| Crystal | Case | Method | Remark | Result |
|---|---|---|---|---|
| ALD surface step H₂O* + Br* → HBr* + OH* on Mo(110) with 6.2 nm⁻² of preadsorbed Br | slab cell with a surface area of 1.12 nm² | harmonic transition-state theory on optB88-vdW//rev-vdW-DF2 | the same calculation in rev-vdW-DF2 missed its lab check on clean surfaces' barriers; the barrier may be too high, as the path starts above the reactants' lowest state; the saddle is mainly another motion than the bond's breaking | log10 of the forward rate coefficient in s⁻¹ per surface site at 200 °C, for unit coverages of the reactants -5.2; log10 of the forward rate coefficient in s⁻¹ per surface site at 300 °C, for unit coverages of the reactants -2.3; log10 of the forward rate coefficient in s⁻¹ per surface site at 400 °C, for unit coverages of the reactants -0.3; log10 of the site-normalized backward rate constant in s⁻¹ at unit coverages, 300 °C 5.9 |
| RuO(acac)(a) → RuO(a) + acac(a) on ruthenium(10-11) | acac: acetylacetonate | harmonic transition-state theory on rev-vdW-DF2 | this method missed its lab check on barriers; DFT didn't follow the whole path | log10(k1/s⁻¹), forward step, T = 200 °C 2.1; log10(k1/s⁻¹), forward step, T = 300 °C 4.2; log10(k1/s⁻¹), forward step, T = 400 °C 5.7; log10 of the site-normalized backward rate constant in s⁻¹ at unit coverages, 300 °C 2.8 |